Simulation summary

We ran PBE0-D3(BJ)//ωB97X-D3(BJ) on the gas-phase dissociative ionization e⁻ + GaMe2Ph → GaMePh⁺ + CH3 + 2 e⁻ (remark: not checked against measurements) and found that its minimum energy thermochemically required for the reaction at 0 K is 8.97 eV. When the reaction S(O)H(g) + e⁻ → SH⁻(g) + O(g) is calculated with ωB97M-V//ωB97X-D3(BJ) (remark: not checked against measurements), the minimum energy thermochemically required for the reaction at 0 K is 1.97 eV. We ran CCSD(T)//ωB97X-D3(BJ) on the gas-phase dissociative ionization e⁻ + CO → C⁺ + O + 2 e⁻ (remark: not checked against measurements) and found that its minimum energy thermochemically required for the reaction at 0 K is 22.20 eV. We ran ωB97M-V//ωB97X-D3(BJ) on the gas-phase dissociative electron attachment e⁻ + FCO → CO + F⁻ (remark: not checked against measurements) and found that its minimum energy thermochemically required for the reaction at 0 K is -1.87 eV.